Calculated properties

amorphous SiO2 surface bearing 4.1 OH groups per nm², reaction O-H* + (O)2Si(SiCl3)Cl* → (O)3Si(SiCl3)* + HCl (later ligand exchange; following O-H* + Si2Cl6 → O-Si(SiCl3)Cl2* + HCl and then O-H* + O-Si(SiCl3)Cl2* → (O)2Si(SiCl3)Cl* + HCl; the grafted Si is bonded to two O of the surface; SiCl3 = trichlorosilyl), surface cell area 1.45 nm²
functional: transition-state theory on ωB97M-V//r²SCAN+rVV10
remark: r2SCAN+rVV10 missed its lab check on barriers; may be largely strain; one patch of a glass that a learned potential made
log₁₀ of the first-order rate constant for barrier crossing at 100 °C, in s⁻¹: -25.1
log₁₀ of the first-order rate constant for barrier crossing at 200 °C, in s⁻¹: -17.2
log₁₀ of the first-order rate constant for barrier crossing at 300 °C, in s⁻¹: -12.1
log₁₀ of the first-order rate constant for barrier crossing at 400 °C, in s⁻¹: -8.5

stepped Si(001)-(2×1) with rebonded SB steps, H-terminated except at the reaction site, reaction SiH3* + H* → SiH2* + H2(g) (elimination from an adsorbed fragment; the group's H leaves with the other site's H) at two neighbouring rebonded atoms at a step's foot (Si-SiH3 and Si-H), surface cell area 4.73 nm²
functional: transition-state theory on r²SCAN+rVV10
remark: not checked against measurements
log₁₀ of the first-order rate constant for barrier crossing at 400 °C, in s⁻¹: -9.3
log₁₀ of the first-order rate constant for barrier crossing at 600 °C, in s⁻¹: -4.2
log₁₀ of the first-order rate constant for barrier crossing at 800 °C, in s⁻¹: -1.1
log₁₀ of the first-order rate constant for barrier crossing at 1000 °C, in s⁻¹: 1.1

stepped Si(001)-(2×1) with rebonded SB steps, Cl-terminated except at the reaction site, reaction CH3* + H* → CH4(g) (recombinative desorption) at two neighbouring rebonded atoms at a step's foot (Si-CH3 and Ge-H), surface cell area 4.73 nm²
functional: transition-state theory on HSE06-D3(BJ)//r²SCAN+rVV10
remark: r2SCAN+rVV10 missed its lab check on barriers
log₁₀ of the first-order rate constant for barrier crossing at 400 °C, in s⁻¹: -6.0
log₁₀ of the first-order rate constant for barrier crossing at 600 °C, in s⁻¹: -1.6
log₁₀ of the first-order rate constant for barrier crossing at 800 °C, in s⁻¹: 1.3
log₁₀ of the first-order rate constant for barrier crossing at 1000 °C, in s⁻¹: 3.2

otherwise clean InP(001)-2×4 with mixed dimers, reaction CH3* + H* → CH4(g) (recombinative desorption) at the two atoms of one dimer (In-CH3 and P-H), 2.77 nm² cell
functional: transition-state theory on rev-vdW-DF2//r²SCAN+rVV10
remark: r2SCAN+rVV10 missed its lab check on barriers
log₁₀ of the first-order rate constant for barrier crossing at 400 °C, in s⁻¹: 1.9
log₁₀ of the first-order rate constant for barrier crossing at 550 °C, in s⁻¹: 3.9
log₁₀ of the first-order rate constant for barrier crossing at 700 °C, in s⁻¹: 5.2

4H-SiC(0001), with one OH on each top Si atom, reaction O-H* + MoO2Cl2 → O-MoO2Cl* + HCl (first ligand exchange), surface cell area 0.98 nm²
functional: transition-state theory on r²SCAN+rVV10
remark: this method missed its lab check on barriers; a higher saddle may lie on the way; on the hexagonally stacked one of this polytype's two terraces
lg(k/s⁻¹), adsorbed state → TS, at 300 °C: 5.3
lg(k/s⁻¹), adsorbed state → TS, at 400 °C: 6.0

β-Si3N4(0001) with 6.0 surface NH2 and 6.0 surface NH species per square nanometre, reaction N-H* + AlCl3 → N-AlCl2* + HCl (first ligand exchange), surface cell area 1.50 nm²
functional: transition-state theory on ωB97M-V//r²SCAN+rVV10
remark: r2SCAN+rVV10 missed its lab check on barriers; the products lie above the transition state; the saddle may be that of another motion
lg(k/s⁻¹), adsorbed state → TS, at 100 °C: -4.3
lg(k/s⁻¹), adsorbed state → TS, at 200 °C: -0.6
lg(k/s⁻¹), adsorbed state → TS, at 300 °C: 1.8
lg(k/s⁻¹), adsorbed state → TS, at 400 °C: 3.5

otherwise H-covered Si(001)-2×1, with one P atom in the nearest like top site that isn't bonded to the site, reaction SiHCl3(g) → SiHCl2* + Cl* (dissociative adsorption) at the two atoms of one dimer (bare Si and bare Si), no H on P, 2.36 nm² cell
functional: transition-state theory on HSE06-D3(BJ)//r²SCAN+rVV10
remark: r2SCAN+rVV10 missed its lab check on barriers
lg(k/s⁻¹), adsorbed state → TS, at 800 °C: 11.2
lg(k/s⁻¹), adsorbed state → TS, at 1000 °C: 11.3